DFT results

When gaseous HfI4 (name: hafnium tetraiodide) is calculated with binary-encounter-Bethe (BEB) theory on Hartree-Fock orbitals with an ωB97M-V threshold (remark: not checked against measurements; Hartree-Fock's electronic state may differ from DFT's), the electron-impact TICS at 70 eV is 23.7 Å², the electron-impact TICS at 100 eV is 21.6 Å², the electron-impact TICS at 200 eV is 15.8 Å², the electron-impact TICS at 500 eV is 8.67 Å² and the electron-impact TICS at 1000 eV is 5.12 Å².